First-principles data

- ilmenite-type lithium niobate (space group R3̄, no. 148): DFT-PBE formation energy -2.56 eV/atom; vs experimental value: LiNbO3 (R3c): formation enthalpy = -1338 kJ/mol, or -2.774 eV/atom
- Mo6Mn6C (space group Fd-3m): DFT-PBE formation energy -0.05 eV/atom
- ZrTa2Fe (space group P4/mmm): SevenNet-l3i5 (machine-learned potential) formation energy -0.03 eV/atom
- Cd2SSe (space group Cm), Cm order with 44% unlike pairs: DFT-PBE formation energy -0.62 eV/atom
- Pb₂ZrHfO₆ (lead zirconium hafnium oxide) (space group P4mm, no. 99): MACE-MPA-0 (machine-learned potential) formation energy -2.65 eV/atom
- Ga₄Se₃S (space group Pm, no. 6): r²SCAN+D3(BJ) (remark: doubtful: it includes the strain energy of another functional's geometry) formation energy -0.72 eV/atom
- Cs₂FI (space group P4/mbm, no. 127): vdW-DF-C09 formation energy -2.46 eV/atom
- Sc₃Al₂GaN₆ (scandium aluminum gallium nitride) (space group R3, no. 146): PET-OMAD-S (machine-learned potential) formation energy -1.41 eV/atom
- ZrGe (zirconium monogermanide) (space group Fm3̄m, no. 225): PET-OMat-S (machine-learned potential) formation energy -0.75 eV/atom
- CaCo2O4 (space group Pnma): DFT (LDA) formation energy -1.98 eV/atom
- GdCo₂Ge₂ (gadolinium cobalt germanide) (space group I4/mmm, no. 139): DFT-PBEsol formation energy -0.68 eV/atom
- NaLaBiI (sodium lanthanum bismuth iodide) (space group P4/mmm, no. 123): PBE+D3(BJ) formation energy -1.19 eV/atom
- VMoS4 (space group C2/m): DFT (r2SCAN) (remark: doubtful: it includes the strain energy of another functional's geometry) formation energy -0.85 eV/atom
- CrRh₃ intermetallic (space group Pm3̄m, no. 221): SevenNet-0 (machine-learned potential) formation energy -0.15 eV/atom
- ZrSi₄C₅ (space group P3m1, no. 156): DFT-PBEsol formation energy -0.11 eV/atom
- AuF₂ (gold difluoride) (space group Pbca, no. 61): rVV10 formation energy -0.94 eV/atom
- HfMo₂N₃ (hafnium molybdenum nitride) (space group P3̄m1, no. 164): DFT (r2SCAN) (remark: doubtful: it includes the strain energy of another functional's geometry) formation energy -0.83 eV/atom
- Fe2Au3Ni3 (space group Pmmm): DFT-PBEsol formation energy 0.12 eV/atom
- Sc5InAlN7 (space group Cm): DFT-PBEsol formation energy -1.60 eV/atom
- InSbS₂ (space group R3̄m, no. 166): PET-OMAD-S (machine-learned potential) formation energy -0.30 eV/atom
- PdNi₅ intermetallic (space group P6̄m2, no. 187): SevenNet-l3i5 (machine-learned potential) formation energy 0.05 eV/atom
- PbSnAs2 (space group R3m): PBE+D3(BJ) formation energy 0.09 eV/atom
- Mg₂SiO₄ (magnesium orthosilicate) (space group Fd3̄m, no. 227): TPSS (remark: doubtful: it includes the strain energy of another functional's geometry) formation energy -2.86 eV/atom; vs experimental value: formation enthalpy = -513.3 kcal/mol (spinel, 298 K)
- HfZrN₂ (hafnium zirconium nitride) (space group C2/m, no. 12): PET-OMAD-S (machine-learned potential) formation energy -1.96 eV/atom
- Fe5Ni3 (space group Cmmm): SevenNet-l3i5 (machine-learned potential) formation energy -0.04 eV/atom
- In₂GeHfO₇ (space group Cm, no. 8): DFT (r2SCAN) (remark: doubtful: it includes the strain energy of another functional's geometry) formation energy -2.34 eV/atom
- Ge₃Si₃N₈ (space group P6̄, no. 174): DFT (LDA) (remark: doubtful: it includes the strain energy of another functional's geometry) formation energy -1.04 eV/atom
- Al2PAs (space group R3m): RPBE (remark: doubtful: it includes the strain energy of another functional's geometry) formation energy -0.54 eV/atom
- K₂AgGaH₆ (potassium silver gallium hydride) (space group Fm3̄m, no. 225): DFT-PBEsol formation energy -0.09 eV/atom
- TaW5N6 (space group C2/m): DFT (LDA) formation energy -0.76 eV/atom
- Ga2SbBr (space group Cm): PET-OMAD-S+D3(BJ) (machine-learned potential) formation energy -0.21 eV/atom
- HfZr intermetallic (space group R3̄m, no. 166): DFT-PBE formation energy 0.06 eV/atom